DFT results

## aqueous [FeF(OH)(H2O)4], octahedral, quintet
B3LYP-D4/C-PCM with no outer waters results
r(Fe–F): 1.948 Å
bond length R(Fe–OH): 1.967 Å
shortest bond distance between iron and an aqua ligand: 2.285 Å
Fe–H2O bond length (max): 2.316 Å

## aqueous [FeF(H2O)5]²⁺, octahedral, sextet
B3LYP-D4/C-PCM with no outer waters results
r(Fe–F): 1.821 Å
shortest bond distance between iron and an aqua ligand: 2.068 Å
Fe–H2O bond length (max): 2.094 Å